Compound & Space group & Theory & Result \\
\hline
orthorhombic CdZn$_{3}$O$_{4}$(110) surface & Pmn2$_{1}$, #31 & r2SCAN & surface energy 1.1 J/m² \\
tetragonal Be$_{7}$Si$_{7}$B$_{2}$As$_{16}$ & P-4, #81 & HSE06 & net moment 0.0 μB per atom \\
orthorhombic BaVO$_{2}$(SeO$_{3}$)F & Pbca, #61 & r2SCAN & energy of formation -2.4 eV per atom \\
orthorhombic LaTh$_{2}$Ru$_{3}$ & Pmmn, #59 & r2SCAN & density 11.14 g/cm³; states at Fermi level 0.62 per eV per atom \\
Rb2KMg2F7 & I4/mmm & r2SCAN+rVV10 & shear modulus 29 GPa; Young's modulus 75 GPa \\
TlAlTiGeO6 & C2 & r2SCAN & shear modulus 15 GPa; Young's modulus 34 GPa \\
tetragonal Hf$_{2}$Ge$_{2}$PS(001) surface & P4/nmm, #129 & the study of adsorption in HSE06 (starting from r2SCAN's structures) & adsorption energy of H by HSE06 0.91 eV; adsorption energy of CO by HSE06 -0.44 eV; adsorption energy of H less that of CO by HSE06 1.35 eV \\
orthorhombic cadmium orthosilicate & Fddd, #70 & an optimally tuned hybrid (PBE-based, with a spin-orbit correction) & calculated excess of the least direct gap over the band gap, by the optimally tuned hybrid 0.11 eV \\